Computed values

When Rb2Zr(AsO4)2 (space group P-3) is calculated with r2SCAN, the number of electrons in occupied 4p states per As atom is 1.2, the centre of gravity of the occupied As 4p states with respect to the top of the valence band is -4.12 eV, the number of electrons in occupied 2p states per O atom is 5.0 and the centre of gravity of the occupied O 2p states with respect to the top of the valence band is -1.74 eV. We ran r²SCAN+rVV10 on Mg$_8$LaSb$_6$ (space group R-3) and found that its Fermi-level DOS including spin-orbit effects is 0.19 per eV per atom. We ran r2SCAN on AlCuRhZr (space group F-43m) and found that its real part of the relative permittivity at 633 nm is 8.2 and its imaginary part of the dielectric constant at a wavelength of 633 nm is 9.9. We ran r2SCAN on CeCuS2 (space group P21/c) and found that its stiffness matrix element C$_{46}$ is -3.6 GPa. When CuNa$_5$O$_2$Te (space group P4/mmm) is calculated with r2SCAN, the calculated logarithmic volume derivative of the minimum direct bandgap is 0.31 eV and the bulk modulus −V(∂P/∂V) is 35.6 GPa. We ran r²SCAN+U on Fe4(P4O13)(PO4)(P2O7) (space group P-1) and found that its E$_f$ is -2.20 eV per atom. When Cu$_2$KCs$_3$Cl$_6$ (space group P-3m1) is calculated with r²SCAN+rVV10, the electron DOS effective mass is 0.56 m0, the effective density of states in the conduction band at 300 K is 1.1e+19 cm^-3, the energy difference between the first and second conduction bands is 1.50 eV, the hole eff. mass is 14 m0, the m*$_{DOS}$,h is 23 m0 and the effective valence band density of states (300 K) is 2.8e+21 cm^-3. When PdBa$_4$O$_6$ (space group R-3c) is calculated with r2SCAN, the electron DOS effective mass is 9.6 m0, the effective density of states in the conduction band at 300 K is 7.5e+20 cm^-3, the energy difference between the first and second conduction bands is 0.00 eV, the hole eff. mass is 1.5 m0, the m*$_{DOS}$,h is 1.5 m0 and the effective valence band density of states (300 K) is 4.5e+19 cm^-3. We ran r2SCAN on hexagonal N2Sc3Tl (space group P63/mmc, no. 194) and found that its ρ × λ (worst axis) is 231 ×10⁻¹⁶ Ω m². We ran r²SCAN+rVV10 on AgAcSrTe$_3$ (space group P2$_1$/m) and found that its energy above the hull (EAH) is 53 meV per atom, its cohesive energy of the solid is 4.21 eV per atom, its density is 6.29 g/cm³ and its energy of formation including the spin-orbit interaction is -1.463 eV per atom. When MgMn$_2$P$_2$O$_8$F$_2$ (space group P-1) is calculated with r²SCAN+U, the shear elastic modulus is 57.7 GPa, the tensile modulus is 144 GPa, the Poisson's coefficient ν is 0.25, the density is 3.43 g/cm³, the bulk modulus −V(∂P/∂V) is 89.1 GPa and the universal anisotropy index A^U is 0.87. We ran r2SCAN on Sn$_2$BiBa$_3$O$_9$ (space group P-3m1) and found that its CIELAB lightness L* is 45, its CIE 1976 a* coordinate is -1, its CIELAB b* is -3 and its C* is 3. When NdCeGeCl$_2$ (space group P3m1) is calculated with r²SCAN+rVV10, the m$_e$* is 0.37 m0. We ran r²SCAN+rVV10 on Sr$_2$RaS$_3$ (space group P-3m1) and found that its calculated min. direct gap is 2.96 eV and its calculated energy gap including spin-orbit interaction is 2.62 eV. When Sm$_2$O$_2$CN$_2$ (space group P-3m1) is calculated with r2SCAN, the energy separation between the two highest valence bands is 0.00 eV. When AlTaHfC (space group P-6m2) is calculated with r2SCAN, the number of electrons in occupied 5d states per Hf atom is 3.0, the band center ε_5d − E$_F$ of occupied Hf states is -3.13 eV, the number of electrons in occupied 5d states per Ta atom is 3.9, the band center ε_5d − E$_F$ of occupied Ta states is -3.29 eV, the number of electrons in occupied 3p states per Al atom is 2.2 and the band center ε_3p − E$_F$ of occupied Al states is -3.00 eV. When RbTlPuCl6 (space group Cc) is calculated with r²SCAN+U, the magnetization M is 0.44 μ_B/atom. We ran r²SCAN+rVV10 on C$_7$H$_3$NO$_5$W (space group P2$_1$/c) and found that its number of electrons in occupied 5d states per W atom is 5.1, its centre of gravity of the occupied W 5d states with respect to the top of the valence band is -2.31 eV, its number of electrons in occupied 2p states per C atom is 2.3, its centre of gravity of the occupied C 2p states with respect to the top of the valence band is -5.87 eV, its number of electrons in occupied 2p states per O atom is 4.4 and its centre of gravity of the occupied O 2p states with respect to the top of the valence band is -6.32 eV. When Rb2Ho2HfS6 (space group C2/m) is calculated with r²SCAN+rVV10 shifted to the HSE06 gap, the refractive index at 589 nm normal to the ab plane is 2.20, the refractive index along the a axis at 589 nm is 2.39 and the RI at 589 nm (along b) is 2.39. We ran r2SCAN on W$_6$VNb (space group Cmmm) and found that its zz component of the Nb electric-field-gradient tensor in its principal axis system is -0.57 ×10²¹ V/m², its EFG asymmetry (Nb) is 0.19, its Nb NQCC (absolute value) is 4.41 MHz, its position of the highest-frequency peak in the niobium NQR spectrum is 0.733 MHz, its zz component of the V electric-field-gradient tensor in its principal axis system is -1.00 ×10²¹ V/m² and its EFG asymmetry (V) is 0.27. We ran r2SCAN on orthorhombic B2MnMo (space group Amm2, no. 38) (remark: metallic, and in good metals electrons carry most of the heat) and found that its K/G is 1.34, its longitudinal wave velocity is 8.26 km s⁻¹, its transverse wave speed c$_T$ is 5.06 km s⁻¹, its mean sound speed is 5.58 km s⁻¹, its Θ$_D$ is 783 K and its glass limit of κ$_{lat}$ is 2.3 W/m·K. We ran r²SCAN shifted to the HSE06 gap on Pm6TcO12 (space group R-3) (remark: 4f levels left out) and found that its calculated E$_{onset}$ − E$_g$ is 0.07 eV, its direct-transition absorption onset at α = 10 × 10⁴ cm⁻¹ is 3.13 eV, its absorption coefficient at 589 nm from direct transitions is 0.00 per μm and its ideal solar conversion efficiency of a 0.5 micron thick PV cell without phonon-assisted absorption is 13.2 %. When AlPd$_3$Mg$_2$ (space group P-3m1) is calculated with r2SCAN, the average net Bader charge per Mg atom is 1.60 e, the average net Bader charge per Pd atom is -1.58 e and the average net Bader charge per Al atom is 1.55 e. When MgSiSe$_3$ (space group P2$_1$/c) is calculated with r²SCAN+rVV10 shifted to the HSE06 gap, the static refractive index n(0) is 2.39, the electronic contribution to the dielectric constant is 5.70, the optical constant n at 589 nm is 2.53, the long-wavelength birefringence is 0.051, the birefringence (λ = 589 nm) is 0.075 and the constringence is 12.